DFT results

Compound; Space group; Case; Functional; Remark; Result
gas-phase dissociation SnCl2(NCMe)⁺ → SnCl2⁺ + MeCN; -; NCMe: acetonitrile; ωB97M-V//ωB97X-D3(BJ); not checked against measurements; dissociation energy at 0 K 2.07 eV
amorphous ternary oxide containing indium and gallium in a mole ratio of 1 to 5; -; "Ga atom (bonded to 5 O; to 6 O without the defect; 3.44 Å from the defect) at interstitial H (charge -1; as H on metal; nearest metals Ga at 1.6 Å, Ga at 2.0 Å, Ga at 2.4 Å, In at 3.1 Å and Ga at 3.2 Å)"; HSE06 on r²SCAN geometries; "such values missed their lab check; a learned potential made the glass; usually not the lowest form at this charge"; quadrupole coupling C_Q of ⁷¹Ga 26.0 MHz
BeTe; F-43m; slip by 1/6[11-2] on (111), in the glide set, beside an intrinsic fault, as in twinning; LDA on r²SCAN geometries; not checked against measurements; "unstable stacking fault energy (relaxed only along the normal, relative to the perfect crystal) 969 mJ/m²; fault energy after the whole slip (relaxed only along the normal, relative to the perfect crystal) 11.2 mJ/m²"
surface-hydroxylated (0001) α-Al2O3 (areal density of bridging OH = 15.3 nm⁻²); -; "O atom (bonded to C and Hf; accepting an H bond from O; one of 3 alike) of intact adsorbed Hf(OMe)4, 0.73 nm⁻² coverage"; r²SCAN ΔSCF on r²SCAN+rVV10 geometries; its lab check passed, but had no case like this; "core-level O 1s binding energy (from the vacuum level of the adsorbate-free surface, calibrated to one measured line) 535.08 eV; core-level O 1s binding-energy shift (relative to the substrate's own line) 0.84 eV; initial-state part of the O 1s shift (relative to the substrate's own line) 0.59 eV; final-state (screening) part of the O 1s shift (relative to the substrate's own line) 0.25 eV"
bare a-InGaZnO4; -; "C atom (in C2H5O; bonded to 3 H and C) of reacted Si(OEt)4 (split into C6H15O3Si (on O and Zn) and C2H5O (on Zn)), 0.86 nm⁻² coverage"; r²SCAN+rVV10; "one small patch, and a learned potential made the glass; other products may be lower"; "bond length C-H 1.09 Å; bond length C-C 1.51 Å; height above the adsorbate-free surface's top heavy atom 1.4 Å"
amorphous Si3N4 with 4.3 NH2 and 4.3 NH per nm²; -; "surface N atom (bonded to H and 2 Si, and to Hf of the adsorbate; donating an H bond to N; 0.9 Å below the adsorbate-free surface's top heavy atom) beside reacted HfBr4 (split into Br3Hf (on N) and Br (on Si)), coverage 0.86 per nm²"; r²SCAN+rVV10; "one small patch, and a learned potential made the glass; the surface is metastable, as it has a lower form; other products may be lower"; "bond length N-H 1.03 Å; shortest bond length N-Si 1.77 Å; longest bond length N-Si 1.84 Å; bond length N-Hf (to the adsorbate) 2.16 Å; hydrogen-bond length from H to its acceptor (donated to N) 2.37 Å"
Co(0001): I2* → 2 I*; -; -; r²SCAN+rVV10//rev-vdW-DF2; "the same calculation in rev-vdW-DF2 missed its lab check; no saddle, as the path falls straight to the products; a reactant or product has no intact minimum"; energy of the proposed path's top relative to the gas-phase reactant -1.62 eV
wurtzite Al0.83Sc0.17N containing 12.5 at.% gadolinium relative to total cations; -; zero external stress, random alloy modelled by one Al34Sc8Gd6N48 SQS; HSE06; the same calculation in r2SCAN+rVV10 missed its lab check; electromechanical coupling kt² 15.1 %